Computed values

| crystal | symmetry | case | theory | remark | result |
|---|---|---|---|---|---|
| SiHMe3 adsorbed on bare Ru(0001) | - | intact molecule, surface coverage 0.99 nm^-2 | r2SCAN+rVV10 | at best metastable, as a reacted form is lower in r2SCAN+rVV10 | closest bonding distance of adsorbate H to surface Ru 2.02 Å; largest change in d(C–H) from the free to the adsorbed molecule 0.033 Å; largest change in d(Si–C) from the free to the adsorbed molecule 0.016 Å |
| amorphous SiO2 with one added Cd atom | - | defect charge 0, energetically preferred site of each cell, arithmetic mean over cells | DFT (r2SCAN) | a learned potential made the glass | net Bader charge of Cd 0.10 e; spin moment of the whole cell (N↑ − N↓) 0 μB |
| LiPd2Sn | Fm-3m | r2SCAN structure | PBEsol + Boltzmann transport with a constant mean free path | the same calculation in r2SCAN missed its lab check; the lattice has imaginary phonons at 295 K in one or more functionals | n_H(295 K) from the magnitude of the mean Hall coefficient 124 ×10²² cm⁻³; Hall mobility μ_H at 295 K per nanometer of mean free path 0.0609 cm²/(V s) |
| amorphous InGaZnO4 with a low mass density of 4.75 g cm⁻³ | - | O atom (neighbours Ga at 1.83 Å (which has 4 O), Ga at 1.84 Å (4 O), Zn at 1.99 Å (4 O)), melt-quench model no. 1, without defects | r2SCAN ΔSCF | not checked against measurements; a learned potential made the glass | O 1s BE shift vs. mean O BE of the defect-free film 0.54 eV |
| SiClI3* on the Ni-terminated δ-Ni2Si(100) surface (axes b < a < c) | - | - | detailed balance with unit sticking on optB88-vdW//rev-vdW-DF2 | the same calculation in rev-vdW-DF2 missed its lab check on binding energies; some starts fell apart, so it may be short-lived | log10 k_des(200 °C) in s⁻¹ -2.4; log10 k_des(300 °C) in s⁻¹ 1.0; log10 k_des(400 °C) in s⁻¹ 3.3 |
| acetic acid adsorbed on fluorinated monoclinic HfO2(-111), with 18.3 F per nm² | - | intact molecule, surface coverage 0.76 nm^-2 | rev-vdW-DF2//r2SCAN+rVV10 | not checked against measurements; the surface is metastable, as it has a lower form; a bond of the surface opens | adsorbate binding energy E_b (more negative = stronger binding) -1.26 eV |
| wurtzite Al0.67Sc0.33N(0001) film sandwiched between Ti-terminated TiN(111) electrodes under short-circuit conditions | - | 8 cation planes thick, ordered alloy with zigzag chains of the rarer cation, rock-salt TiN strained to fit the film, single domain, with 1/3 N added for each outermost cation at its top interface | spin-polarized r2SCAN+rVV10 on geometries relaxed without spin | not checked against measurements; the electrode is strained by up to 5.6%; an interface reacted | net energy change on reversing the polarization from down to up -0.69 J m-2 |
| bond scission in SiH2Br2* yielding SiHBr2* + H* on hexagonal MoSi2(10-11) terminated by Si atoms | - | - | harmonic transition-state theory on optB88-vdW//rev-vdW-DF2 | the same calculation in rev-vdW-DF2 missed its lab check on barriers; the surface itself rearranges; the saddle is mainly another motion than the bond's breaking; further bonds break past the saddle | log10(k_rev/s⁻¹) at 300 °C, per site at unit coverages 4.0 |
| wurtzite AlN with Mg on 4.17% of the cation sites and Sn on 4.17% of the cation sites | - | stress-free, one quasi-random Al44Mg2Sn2N48 cell | r2SCAN+rVV10 | this method missed its lab check | k_t^2 7.2 % |
| an isolated pair of neutral V and Hf atoms | - | lowest electronic state found, the interaction energy over the bare nuclei's repulsion | scalar-relativistic r2SCAN | not checked against measurements | Coulomb screening factor for atoms 0.3 Å apart 0.116; Coulomb screening factor for atoms 0.35 Å apart 0.0902; Coulomb screening factor for atoms 0.4 Å apart 0.0701; Coulomb screening factor for atoms 0.45 Å apart 0.0547; Coulomb screening factor for atoms 0.5 Å apart 0.0433; Coulomb screening factor for atoms 0.6 Å apart 0.0281 |
| amorphous In-Ga-Zn-O (In:Ga:Zn = 3:1:1) | - | O atom (bonded to 2 In and 2 Zn at 2.00 to 2.30 Å), melt-quench model no. 2, without defects | DFT (r2SCAN) | such values missed their lab check; a learned potential made the glass; the sign means little, as η is near 1 | oxygen-17 quadrupolar coupling C_Q 2.02 MHz; quadrupolar asymmetry parameter η_Q 0.90 |
| SiOCH model surface of methylated a-SiO2 (2.8 Si-CH3/nm², 1.4 OH/nm²) | - | bis(dimethylamino)dimethylsilane adsorbed, cell footprint 1.45 nm², gas pressure set to 10 Pa | transition-state theory on r2SCAN+rVV10 | not checked against measurements; one patch of a glass that a learned potential made; the slab may have a lower form | log₁₀ of the equilibrium fractional surface coverage of the undissociated molecule at 250 °C, reactions excluded -6.1 |
| formation of SiCl3 and HCl from SiCl4 and a free H atom via gas-phase abstraction | - | - | transition-state theory with Eckart tunneling on ωB97M-V//ωB97X-D3(BJ) | - | log10 of the fraction of collisions leading to reaction at 100 °C (high-pressure limit) -13.4; log10 of the fraction of collisions leading to reaction at 200 °C (high-pressure limit) -10.9; log10 of the fraction of collisions leading to reaction at 300 °C (high-pressure limit) -9.3; log10 of the fraction of collisions leading to reaction at 400 °C (high-pressure limit) -8.1 |
| SrTiO3 in the perovskite structure with 1 La and 1 Al substituting for Sr and Ti, respectively, per 4 f.u. | - | lowest-energy configuration found, (110) film under +2% biaxial strain, space group P1, pseudocubic axes with a ≤ b, single domain, constant strain, 0 K | DFT (LDA) | the same calculation in r2SCAN+rVV10 missed its lab check; functionals disagree on how polar it is; for one orientation of the dopants; the cell is polar, so this may be a frozen ferroelectric's response; omits the quantum motion that keeps real SrTiO3 non-polar | smallest eigenvalue of the static dielectric tensor 87.9; intermediate principal component of the diagonalized static dielectric tensor 104; maximum principal static relative permittivity 233 |
| extra lanthanum atom in amorphous hydrogenated silicon carbide (a-SiC:H) with H content of 42% | - | +2 charge state, Fermi level at the middle of the gap, averaged over supercells using the most stable site in each | HSE06 on r2SCAN geometries | not checked against measurements; the glass is a bond-switching model; charge or spin leaves the guest in some cells | incorporation energy relative to an isolated La atom -2.00 eV |
| methylated silica glass (SiCOH) with three Si atoms for every two methyl groups (simulation cell Si27C18O45H54) | - | one N2 molecule, lowest-energy site in one cell, centered 2.66 Å from the nearest atom of the pristine glass, shortest contact N–H 2.67 Å | PBE0-D3(BJ) on r2SCAN+rVV10 geometries | not checked against measurements; the glass is a bond-switching model | incorporation energy E_inc (free-gas reference, negative means bound) -0.16 eV |
| amorphous In-Ga-Zn-O (In:Ga:Zn = 4:2:3) | - | O atom (bonded to 1 In and 2 Zn; 3.04 Å from the defect) at an O vacancy holding two H (charge 0; as two H on metals; the missing O was bonded to 3 In and 1 Zn; nearest metals Zn at 2.1 Å, In at 2.2 Å, In at 2.3 Å, In at 2.5 Å and Zn at 3.1 Å) | DFT (r2SCAN) | not checked against measurements; a learned potential made the glass; with the core hole its sign may differ | initial-state contribution to the O 1s binding energy shift from the average over O atoms in the defect-free film -0.58 eV; initial-state O 1s core-level binding energy shift relative to the same atom in the defect-free structure 0.01 eV |
| surface reaction Al(C2H5)I* → Al(C2H5)* + I* on the Al-terminated γ-TiAl(110) surface | - | - | rev-vdW-DF2 | this method puts whole depositions too far uphill | reaction energy E_rxn, non-interacting separate adsorbates 0.03 eV |
| gaseous ZnEt(OiPr) | - | name: ethyl(isopropoxo)zinc | ωB97M-V without VV10//ωB97X-D3(BJ) | - | permanent dipole moment 1.34 D |
| O_i defect in amorphous In-Ga oxide, cation ratio In:Ga = 2:1 | - | at a site where it rests at charge 0 as a peroxide ion, with O bonded to Ga at 2.14 Å, In at 2.24 Å, In at 2.44 Å, and O bonded to Ga at 2.05 Å, In at 2.23 Å, In at 2.40 Å, In at 2.63 Å, Fermi level at the conduction band minimum, against ½O2 | DFT (r2SCAN) | a learned potential made the glass; not checked against measurements, and a related check on crystals missed; a single hole may be bound too weakly; one site in one model | formation energy in charge state -1 0.15 eV |
| gas-phase oxidative addition IrCp(CO) + HI → IrHCpI(CO) | - | - | ωB97M-V on a saddle from the learned potential OrbMol-v2 | not checked against measurements; DFT didn't confirm this saddle; strong spin-orbit coupling is left out | transition-state electronic energy relative to the separated reactants (triplet path) -4.5 kJ/mol |
| CoPdP | P4/nmm | geometry optimized at the r²SCAN level | DFT (PBEsol) | - | v_F (Fermi-surface average) 4.10 ×10⁵ m/s |
| CaZnPb | P6_3/mmc | geometry optimized at the r²SCAN level | LAK + Boltzmann transport with a constant mean free path | not checked against measurements | relative resistivity change in a transverse magnetic field (orbital effect, averaged over three axes, B times mean free path of 100 T nm) 2.9 %; relative resistivity change in a transverse magnetic field (orbital effect, averaged over three axes, B times mean free path of 1000 T nm) 130 %; longitudinal orbital magnetoresistance Δρ/ρ at Bℓ = 100 T nm, averaged over three axes 0.57 %; longitudinal orbital magnetoresistance Δρ/ρ at Bℓ = 1000 T nm, averaged over three axes 9.4 % |
| Si:Sn (Fd-3m, [Sn] = 3.9×10²⁰ cm⁻³, 0.781% of Si sites) | - | neutral dopants in a periodic supercell, undoped r2SCAN lattice parameters, without SOC | LAK on r2SCAN geometries | not checked against measurements | scattering potential of the dopant for conduction electrons (product of cell volume and r.m.s. matrix element, wave vector change 0.58 Å⁻¹, 0.04 eV from the band edge) 10 eV Å³ |